{"compound": "α-quartz SiO2(10-10) covered with vicinal silanols at a density of 7.6 nm⁻²", "system": "band of the symmetric C-H stretch of CH3 bonded to Si (3 modes per cell) at the reacting site after the step O-H* + SiMe3(NMe2) → O-SiMe3* + HNMe2, 1.3 nm² cell", "method": "DFT (PBEsol)", "remark": "such values missed their lab check in r2SCAN+rVV10; the product may have lower forms", "intensity-weighted average harmonic wavenumber [cm⁻¹]": 2954}
{"compound": "zinc-blende InP", "system": "phosphorus–cadmium defect pair (P_In–Cd_In), charge +1, Cs symmetry, local vibrational mode: the 2nd highest of 9 found about its light atoms", "method": "r2SCAN meta-GGA", "remark": "further local modes may be missing", "harmonic wavenumber [cm⁻¹]": 377, "vibrational wavenumber in the harmonic approximation using a cell with 64 sites and a single k point [cm⁻¹]": 376}
{"compound": "bare Ru(0001)", "system": "band of the antisymmetric C-H stretch of CH3 bonded to N (2 modes per cell) at the reacting site before the step NMe2* → MeN=CH2* + H* (earlier: NMe2 is adsorbed alone), 1.0 nm² cell", "method": "r2SCAN+rVV10", "remark": "such values missed their lab check in r2SCAN+rVV10", "intensity-weighted average harmonic wavenumber [cm⁻¹]": 3036, "anharmonic frequency (Morse estimate) [cm⁻¹]": 2871, "harmonic freq. (deuterated, H → D) [cm⁻¹]": 2251}
{"compound": "AlN(10-10) passivated with one OH group on every outermost Al and one H atom on every outermost N", "system": "band of the rock of CH3 bonded to Si (mixed with the bend of OH bonded to Al; the higher in wavenumber of 2 such; 4 modes per cell) at the reacting site after the step O-H* + SiMe3(NMe2) → O-SiMe3* + HNMe2, 0.9 nm² cell", "method": "r2SCAN+rVV10", "remark": "the product may have lower forms", "intensity-weighted average harmonic wavenumber [cm⁻¹]": 854, "harmonic freq. (deuterated, H → D) [cm⁻¹]": 708}